DFT results

compound & symmetry & case & method & mean atomic volume [Å^3/atom] \\
\hline
La4PdAg3 & Pmm2 & -1.5% biaxial strain in the (001) plane & DFT (PBEsol) & 26 \\
ordered Ba$_{0.25}$Sr$_{0.75}$O & Cmmm & - & vdW-DF2 & 20 \\
SrPtZnAs$_{2}$ & I$\bar{4}$m2 & - & DFT (r2SCAN) & 21 \\
Ta$_{3}$W$_{13}$ & Amm2 & uniaxial strain ε = -2% along [010] & EAM (force field) & 16 \\